DFT results

Q: What does DFT (r2SCAN) give for the point defect Ni_Cu in Pt7Cu in Fm-3m (1 out of 4)?
A: The unit cell dimension a is 7.805 Å, the mean distance between the dopant and its 12 nearest neighbours is 2.754 Å and the change in average atomic volume is -0.023 %.

Q: What does DFT (r2SCAN) give for the point defect Al_Ge in BeHgGeSe4 in I-4 (1 out of 5)?
A: The unit cell dimension a is 5.701 Å, the cell length c is 10.46 Å, the mean distance between the dopant and its 4 nearest neighbours is 2.393 Å and the change in average atomic volume is -0.084 %.

Q: What does DFT (r2SCAN) give for Sr2Ga3 in Fdd2?
A: The unit cell dimension a is 10.48 Å, the lattice parameter b is 15.80 Å and the cell length c is 6.330 Å.

Q: What does DFT (r2SCAN) give for Mg3Y3PtSi2 in P-62m?
A: The unit cell dimension a is 7.232 Å and the cell length c is 4.245 Å.

Q: What does DFT (r2SCAN) give for Hf3V2Ge3 in P6_3/mcm?
A: The unit cell dimension a is 7.697 Å and the cell length c is 5.200 Å.

Q: What does DFT (r2SCAN) give for In4Sb3Se in I-42m?
A: The unit cell dimension a is 6.568 Å and the cell length c is 13.01 Å.

Task: estimate the DFT (r2SCAN) result for ScZrCoZn in F-43m.
Answer: unit cell dimension a 6.458 Å

Task: estimate the r2SCAN+rVV10 result for Hf substituting for Cu in CuSiO3 in P21/m (1 in 6) (remark: not the ground state).
Answer: unit cell dimension a 2.862 Å, lattice parameter b 9.024 Å, cell length c 4.576 Å, mean distance between the dopant and its 4 nearest neighbours 2.002 Å and change in average atomic volume 4.722 %